CeThO4 in R-3m, rhombohedral, (0001) slab
functional: r²SCAN+rVV10
E_surf: 1.13 J m⁻²

CuAu5 in Imm2, (010) surface
functional: r2SCAN meta-GGA
E_surf: 0.65 J m⁻²

Mg3Hf2Ta2N8 in C2/m, monoclinic, (1 0 0) slab
functional: r2SCAN meta-GGA
E_surf: 1.23 J m⁻²

BeZnSn2As4 in I-4, (110) surface
functional: r2SCAN meta-GGA
E_surf: 0.74 J m⁻²

MoCd8As15 in P1, triclinic, (1 -1 1) slab
functional: r²SCAN+rVV10
remark: may be polar
E_surf: 0.56 J m⁻²

CuNbO3 in C2/m, monoclinic, (1 1 -1) slab
functional: r2SCAN meta-GGA
E_surf: 0.72 J m⁻²

La2Ti3O9 in P2/m, monoclinic, (1 0 0) slab
functional: r2SCAN meta-GGA
E_surf: 0.98 J m⁻²

CuAlSn2As4 in I-42m, tetragonal, (1 1 4) slab
functional: r2SCAN meta-GGA
E_surf: 0.81 J m⁻²

NaNbTe2 in P63/mmc, hexagonal, (0001) slab
functional: r²SCAN+rVV10
remark: may be polar
E_surf: 0.87 J m⁻²

GdO in P63/mmc, (20-21) surface
functional: r²SCAN+rVV10
E_surf: 1.41 J m⁻²

Ag5Pb3Zn8In(AsO4)12 in C2, (11-1) surface
functional: r2SCAN meta-GGA
remark: may be polar
E_surf: 0.54 J m⁻²

Mg3(SO4)2(SeO4) in Cmcm, orthorhombic, (2 0 1) slab
functional: r2SCAN meta-GGA
remark: may be polar
E_surf: 0.93 J m⁻²

Ca2Th2Ge3 in I213, cubic, (3 1 0) slab
functional: r2SCAN meta-GGA
E_surf: 1.09 J m⁻²

GdCuHg10Se4S8 in P1, triclinic, (0 1 1) slab
functional: r²SCAN+rVV10
E_surf: 0.41 J m⁻²

Y2Ni2S in R-3m, rhombohedral, (01-15) slab
functional: GGA-PBEsol
E_surf: 1.13 J m⁻²

CuHgBeGaTe4 in I-4, tetragonal, (1 0 2) slab
functional: r²SCAN+rVV10
E_surf: 0.42 J m⁻²

V3WRe5Al in I4/mmm, tetragonal, (1 1 6) slab
functional: r2SCAN meta-GGA
E_surf: 3.59 J m⁻²

CrGa4 in Im-3m, cubic, (3 2 1) slab, treated as non-magnetic
functional: r2SCAN meta-GGA
E_surf: 1.61 J m⁻²

NdMnTi2O6 in P42/nmc, (001) surface
functional: r2SCAN meta-GGA
E_surf: 1.40 J m⁻²

Zr4Cd2GaN2 in R3m, rhombohedral, (0001) slab
functional: r2SCAN meta-GGA
E_surf: 0.87 J m⁻²

Sc6Al2N in Fm-3m, cubic, (1 1 0) slab
functional: r2SCAN meta-GGA
E_surf: 1.57 J m⁻²

TmV17B36 in P6/mmm, hexagonal, (10-11) slab
functional: r2SCAN meta-GGA
E_surf: 2.46 J m⁻²

Ca3SbBO3 in P63/mmc, hexagonal, (11-24) slab
functional: r2SCAN meta-GGA
E_surf: 0.94 J m⁻²

Mg3ZnO4 in I4/mmm, tetragonal, (1 0 0) slab
functional: r2SCAN meta-GGA
E_surf: 1.02 J m⁻²